Simulation summary

Ag5TiS4 (P4/mmm) by r2SCAN+rVV10 -> net magnetization 0.0 μB per atom
Ba5Ti4Ge(BO3)10 (#148) by r2SCAN+rVV10 -> G-modulus 47 GPa, E 123 GPa
Y2Cr2S5 (Pbca) by r2SCAN+rVV10 -> formation energy -1.7 eV atom⁻¹
Zn2GaMoN4 (#31) by DFT-r2SCAN -> K0 170 GPa
CoAl2Si (#165) by DFT-r2SCAN -> net magnetization 0.0 μB per atom
VSiSe3 (#148), double counting: following, bands: r2scan, kelvin: 600 by r2SCAN+DMFT at 600 K -> share of a single magnetic ion species in the poorer gap edge's states by dynamical mean field theory (DMFT) 72 %
GeRu2O5 (#36) by DFT-r2SCAN -> maximum local magnetic moment 0.99 μ_B, volume magnetization μ0M 0.04 T, magnitude of the spin polarization at the Fermi level 11 %
Ni2SbP (#164) by r2SCAN+rVV10 -> net magnetization 0.0 μB per atom
PmTaBr8 (#2) by r2SCAN+rVV10 -> atomic volume 31 Å^3/atom
Mn3Pd2Zn (#12) by DFT-r2SCAN -> atomic volume 15 Å^3/atom
Bi2O3 (P21/m) by DFT-r2SCAN -> formation energy -1.2 eV atom⁻¹; vs experiment: Bi2O3 (P21/c): formation enthalpy -577 kJ/mol (298 K)
SrCu3O4 (P4/mmm) by r2SCAN+U -> net magnetization 0.0 μB per atom
MnSb2Se5 (#1) by r2SCAN+rVV10 -> formation energy -0.4 eV atom⁻¹
NiNb2N4 (#91) by DFT-r2SCAN -> atomic volume 12 Å^3/atom
Ni3PdSb3 (#194) by r2SCAN+rVV10 -> atomic volume 17 Å^3/atom
Cu3HfO5 (#2) by DFT-r2SCAN -> formation energy -1.7 eV atom⁻¹
B19 WIr by the RPA on the bulk modulus (on r2SCAN's orbitals) -> bulk modulus K calculated within the RPA 353 GPa
Pr5NiPb3 (P63/mcm) by DFT-r2SCAN -> atomic volume 31 Å^3/atom
Ba2AgAu6 (#38) by DFT-r2SCAN -> net magnetization 0.0 μB per atom
Nb6Si (C2/m) by DFT-r2SCAN -> density 7.88 g cm⁻³, energy above the convex hull of competing phases 75 meV atom⁻¹, atomization energy per atom 6.39 eV atom⁻¹, DOS at EF 0.85 per eV per atom
SrO (#180) by DD-r2SCANH with spin-orbit coupling -> calculated electronic band gap 5.3 eV; vs experiment: SrO (Fm-3m): band gap 5.77 eV
C5HB2N2 (#166) by the RPA on formation and cohesion (on r2SCAN's orbitals) -> formation energy in the random phase approximation -0.55 eV atom⁻¹, cohesive energy E_coh from ACFDT-RPA 6.41 eV atom⁻¹
CaAg2VO4 (#2) by r2SCAN+U -> density 5.27 g cm⁻³, energy above the convex hull of competing phases 29 meV atom⁻¹, DOS at EF 0.03 per eV per atom
Sr3MoTe5 (#189) by DFT-r2SCAN -> calculated direct band gap 0.77 eV